Calculated properties

## a bilayer of ZrSSe (Se-Zr-S from the bottom) on SnSe2 in AbC AbC stacking, sites lettered from the bottom, anions in capitals, strained to a common lattice
rev-vdW-DF2 results
remark: not checked against measurements; sensitive to the choice of valence shells
interlayer separation measured between the facing planes of atoms: 2.974 Å

## interstitial O near the interface of SiO2 on 4H-SiC(1-100), 0.0 Å into the 4H-SiC from interface 2, bonded to 1 C + 1 Si at charge +1, bonded to 2 Si at charge -2
HSE06 results
remark: one site in one model; its rebonding leaves an atom further out short of a bond; its depth differs with its charge
total spin magnetic moment (q = -1): 1 μB
minimum bond length at the O atom (O–Si bond), charge state -1: 1.527 Å
IAO charge on the oxygen atom (q = -1): -1.03 e
Hirshfeld spin population of the most spin-polarized atom, C, charge state -1: 0.58 μB